Simulation summary

Pd2PtHf (I4/mmm) was studied in DFT (LDA), where its density of states within about 0.2 eV of the Fermi energy equals 0.416 states/eV per atom and its ⟨vF⟩ equals 4.406 10⁵ m/s.
Within DFT (r2SCAN), Ir2CaSiGe (1 0 0) (P4/nmm) (film thickness 6.2 Å) is found to have a ⟨dNN⟩ of 2.526 Å, a separation of the film's two opposite outermost atomic planes of 4.343 Å and a shortest interatomic distance d_min of 2.348 Å.
VTlCs2Se4 (1 0 0) (I-42m) (film thickness 12.7 Å) was studied in hybrid DFT (HSE06), where its surface energy per unit area equals 0.14 J m-2.
Within rev-vdW-DF2, the (10-10) surface of V2GaC (P63/mmc) (12.6 Å film) (remark: doubtful: it includes the strain energy of another functional's geometry) is found to have a surface energy per unit area of 3.15 J m-2.